When the initial uptake of MoCl5 with no inhibitor on bare Mo(110) versus α-cristobalite SiO2(101) with 4.9 Si-H per nm² (at 10 Pa precursor) is calculated with transition-state theory on optB88-vdW//r2SCAN+rVV10 (no better than guessing on published processes) (remark: r2SCAN+rVV10 missed its lab check on sticking probabilities; first steps on ideal surfaces, not a film's selectivity; the limits are for a further step that takes 1 s or no time; this approach missed its lab check on selectivity; uptake on Mo(110) may be too high), the lower limit of log10 of the uptake rate on Mo(110) over that on H-terminated cristobalite (250 °C) is 8.5, the lower limit of log10 of the uptake rate on Mo(110) over that on H-terminated cristobalite (400 °C) is 7.6, the lower limit of log10 of the uptake rate on Mo(110) over that on H-terminated cristobalite (550 °C) is 7, the upper limit of log10 of the uptake rate on Mo(110) over that on H-terminated cristobalite (250 °C) is 13.1, the upper limit of log10 of the uptake rate on Mo(110) over that on H-terminated cristobalite (400 °C) is 11.3 and the upper limit of log10 of the uptake rate on Mo(110) over that on H-terminated cristobalite (550 °C) is 10.0.